DFT results

We ran r²SCAN on a niobium-for-tungsten substitution adjacent to a phosphorus-for-selenium substitution in 2H-tungsten diselenide (#194) (2H polytype, at the measured lattice, charge 0) (remark: such values missed their lab check, which had only other elements) and found that its initial-state W 4f BE shift vs. the perfect crystal (avg. of 2 atoms, 2.6 Å from defect center) is -0.32 eV, its initial-state ΔBE(Se 3d) vs. defect-free crystal (single atom at r = 2.6 Å from defect center) is -0.42 eV, its initial-state Se 3d BE shift vs. the perfect crystal (avg. of 2 atoms, 2.7 Å from defect center) is -0.30 eV, its initial-state Se 3d core-level binding energy shift relative to the pristine crystal, averaged over 2 atoms at 3.5 Å from the defect center (lower value of 2 inequivalent site types at that distance) is -0.36 eV, its mean Se 3d BE shift vs. defect-free bulk in the initial-state approximation (2 atoms 3.5 Å from the defect centre, higher-valued of 2 groups at this distance) is -0.11 eV and its initial-state ΔBE(W 4f) vs. defect-free crystal (single atom at r = 3.5 Å from defect center) is -0.13 eV.